Computed values

At the GGA-PBE level, S1 Se1 Te1 Zn3 [P3m1, No. 156] shows a theoretical lowest direct bandgap of 0.316 eV.
According to HSEsol, HfPtSe$_{4}$ [#12] (biaxially strained by -2% in the (100) plane) has a theoretical lowest direct bandgap of 1.031 eV.
At the GGA-PBE level, YScAlN$_{3}$ [#44] shows a theoretical lowest direct bandgap of 1.175 eV.
At the GW (G₀W₀@PBE) level, cubic perovskite cesium strontium fluoride shows a theoretical lowest direct bandgap of 9.476 eV.